We ran r²SCAN on Cd6SSe3Te2 (space group P3m1, trigonal) and found that its cell length a is 4.410 Å and its length of lattice vector c is 21.62 Å.
When V(P)^{0} (site 1 of 2) in ordered NbAs0.25P0.75 (space group C2, monoclinic) (calculated in a cell of 32 atoms) is calculated with r2SCAN+D3(BJ), the density of states within about 0.4 eV of the Fermi energy is 0.349 states/eV per atom.
We ran GGA-PBE on V(Na)^{0} in KNaSbNbO6 (space group F-43m, cubic) (calculated in a cell of 40 atoms) (remark: doubtful) and found that its net μ_spin per cell is 0.231 μB and its maximum site-projected spin moment is 0.010 μB.
When Mg0.5Zn0.5O (alloy) is measured, the band gap is 4.5 eV (film, metastable solid solution). When Ag substituting for Zn (site 1 of 2) in MgZnO2 (space group P3m1) (1 in 8) is calculated with GGA-PBEsol, the calculated largest energy gap near the Fermi level is 1.034 eV and the calculated HOMO-LUMO gap is 0.000 eV.
When Bi(Sn) in SnSi2CGe2 (space group P3m1, trigonal) (1 out of 4) is calculated with GGA-PBE (remark: doubtful: it includes the strain energy of another functional's geometry), the ΔE_sub is 1.23 eV.
When Be2ZnCd3Te6 (space group P1) is calculated with HSE06@PBE, the calculated largest energy gap near the Fermi level is 2.265 eV and the calculated HOMO-LUMO gap is 2.265 eV.
When Cd(Ga) in InGaZnO4 (space group R3m, rhombohedral) (1 out of 4) is calculated with GGA-PBEsol, the ΔE_sub is 3.88 eV.
We ran PET-OMAD-S (machine-learned potential) on Si2GeN4 (space group P21/m, monoclinic) and found that its V/N is 11.1 Å3/atom.
When ordered InAs0.6Sb0.4 (space group I-4m2, tetragonal) is calculated with PET-OMAD-S (machine-learned potential), the Hill-averaged shear modulus GH is 21.42 GPa, the Hill-averaged Young's modulus is 55.80 GPa, the single-crystal elastic constant C11 is 79.88 GPa, the single-crystal elastic constant C12 is 23.30 GPa, the single-crystal elastic constant C13 is 38.59 GPa and the single-crystal elastic constant C33 is 63.28 GPa.
We ran HSE06 on Br(Cl) in CsKHCl (space group P4mm, tetragonal) (1 out of 8) and found that its calculated largest energy gap near the Fermi level is 4.034 eV and its calculated HOMO-LUMO gap is 4.034 eV.
When TiIrO4 (space group Cmmm, orthorhombic) is calculated with r2SCAN+D3(BJ)-ATM, the V/N is 10.6 Å3/atom.
We ran HSEsol on ScInGaN3 (space group P3m1, trigonal) and found that its calculated largest energy gap near the Fermi level is 2.818 eV and its calculated HOMO-LUMO gap is 2.818 eV.
When trirutile MgSb2O6(100) surface (9.5 Å thick film) is calculated with LDA, the CBM depth below vacuum is 6.73 eV.
We ran HSE06@PBE on GaAlS3(010) surface (space group Cc, monoclinic) (9.6 Å thick film) and found that its IP is 7.10 eV.
When a (100) film of VO2 (about 11 Å thick, with S for the outermost O) is calculated with LDA, the workfunction is 5.80 eV.
When SrAl4 (space group I4/mmm) is calculated with MACE-MPA-0 (machine-learned potential), the E_form is -0.23 eV per atom.
When L12 Ni3Al(111) surface (6.1 Å thick film) is calculated with optB88-vdW, the workfunction is 4.73 eV.
We ran GGA-PBE on Mg2Pt3O8(0001) surface (space group R-3m, rhombohedral) (9.7 Å thick film) and found that its calculated energy gap is 1.77 eV.
We ran GGA-PBEsol on Sr2ZrTiO6 (space group Fm-3m) and found that its orientationally averaged electronic relative permittivity εr,∞ is 5.349, its n∞ (orientational average) is 2.313 and its signed birefringence (nε − nω) is 0.000.
When In3NPAs (space group P3m1, trigonal) is calculated with r²SCAN, the cell length a is 4.004 Å and the length of lattice vector c is 9.941 Å.
When Y9Sc2InN12 (space group C2/m, monoclinic) is calculated with GGA-PBE, the calculated energy gap is 0.50 eV.
As measured, In2O3 (Ia-3) has an electron affinity of 4.45 eV. When corundum-type In2O3(0001) surface (space group R-3c, rhombohedral) (9.8 Å thick film) is calculated with PBE+D3(BJ), the CBM depth below vacuum is 5.17 eV.
When an atomically thin sheet of ordered W0.5Mo0.5SSe (space group Cm, monoclinic) (1-layer) is calculated with PET-MAD-S 1.6+D3(BJ) (machine-learned potential), the cleavage energy is 0.45 J m⁻².
We ran HSE06@PBE on the (11-20) surface of TlBiSeTe (space group R3m) (4.4 Å film) and found that its CBM depth below vacuum is 3.29 eV.